Calculated properties

We ran DFT (PBE) on Pb3S3SnTe (space group P4/mmm) (remark: doubtful: the cell and its end members may not have kept one structure) and found that its ΔE_mix vs. P4/mmm Pb3SnS4 and P4/mmm Pb3SnTe4 is 35.61 meV/atom.
When the (111) surface of L12 Fe3Pt (space group Pm-3m) (8.5 Å film) is calculated with DFT (PBE) (remark: doubtful: it includes the strain energy of another functional's geometry), the surface energy per unit area is 2.05 J/m².
Experimentally, BaSe (cubic, Fm-3m) has an ionisation energy of 4.7 eV (298 K, photoelectric threshold). We ran HSE06@PBE on a rock salt barium monoselenide(1 1 0) slab (14.1 Å slab) and found that its ionization energy is 4.50 eV.
When neutral antisite Fe on the Ni sublattice (FeNi) in FeNiP (space group P-62m) (supercell size: 27 atoms) is calculated with DFT (PBE), the average nearest-neighbor outward relaxation at the defect site is -0.030 Å and the maximum atomic displacement in the host lattice is 0.042 Å.
When Al2B3GaN3P3 (space group P31m) is calculated with DFT (PBE), the electron effective mass is 0.28 m_0.
We ran r2SCAN meta-GGA on the neutral F self-interstitial (F_i) in potassium germanium fluoride (space group P-3) (supercell size: 27 atoms) and found that its calculated largest gap near EF is 4.498 eV and its calculated electronic gap between occupied and empty levels is 2.509 eV.
When a Se-for-S substitution (SeS) in manganous sulfide (space group R-3m) (1/14 substitution) is calculated with DFT (PBE), the total spin magnetic moment of the cell is 0.000 μB and the highest spin moment of any atom is 4.063 μB.
When the neutral Au self-interstitial (Au_i) in AuKS (space group Cmcm) (24-atom simulation cell, with respect to the elemental phases) is calculated with DFT (PBEsol), the E_f is 2.37 eV.
We ran DFT-LDA on a Bi-for-Se substitution (BiSe) (next to 3 Cd and 1 Zn) in CdSe2Zn (space group P3m1) (1/16 substitution) (remark: doubtful: the moment doesn't fit the electron count, so bands are partly filled on this k-mesh) and found that its total spin magnetic moment of the cell is 0.583 μB and its highest spin moment of any atom is 0.115 μB.
When a platinum digermanide(0 1 0) slab (space group Pnnm) (6.2 Å slab) is calculated with DFT (PBEsol), the mean distance to the closest neighbouring atom is 2.468 Å, the slab thickness d between the centres of the outermost atoms is 4.641 Å and the shortest interatomic contact is 2.467 Å.
We ran r2SCAN meta-GGA on Rb2BiAsO6 (space group Fm-3m) and found that its ΔHf is -1.22 eV per atom.
When an InSbTe3(0 1 0) slab (space group Cc) (8.2 Å slab) is calculated with DFT (PBE), the surface energy per unit area is 0.10 J/m².
When a sheet of CrNbSe2S2 is calculated with DFT (PBEsol), the mean distance to the closest neighbouring atom is 2.407 Å, the separation of the outermost nuclei along the surface normal is 3.221 Å, the a-axis lattice constant is 3.361 Å, the lattice constant b is 5.667 Å, the average distance from Se to its 3 nearest neighbors is 2.503 Å and the average distance from S to its 3 nearest neighbors is 2.415 Å.
When an AlGaInN3(1 0 0) slab (space group P2_1) (9.8 Å slab) is calculated with r²SCAN+D3(BJ), the electron affinity (EA) is 3.83 eV.
When the (100) surface of LiMnAs (space group P4/nmm) (3.8 Å film) is calculated with DFT (PBEsol) (remark: not the ground state), the net magnetic moment μ is 1.10 μB/atom.
When CHfN5Nb3Ti2 (space group Cm) is calculated with MACE-MPA-0 (machine-learned potential), the cell volume per atom is 10.7 Å3/atom.